First-principles data

At the HSE06+D3 level, rhombohedral GeCl3 (R-3) shows an a of 6.480 angstrom, a cell length c of 21.78 angstrom, a volumetric mass density of 2.251 g cm⁻³, an average nearest-neighbor distance of 2.122 angstrom, a distance from germanium to the closest atom in its first coordination shell of 2.122 angstrom and a distance from germanium to the furthest atom in its first coordination sphere of 2.122 angstrom.
According to DFT-PBEsol, trigonal Ta3Nb2CrC6 (P3m1) (-1.5% uniaxial strain along [1-100]) has an a of 3.094 angstrom, a cell length c of 15.07 angstrom, a volumetric mass density of 11.23 g cm⁻³, an average nearest-neighbor distance of 2.168 angstrom, a distance from carbon to the closest atom in its first coordination shell of 2.085 angstrom and a distance from carbon to the furthest atom in its first coordination sphere of 2.233 angstrom.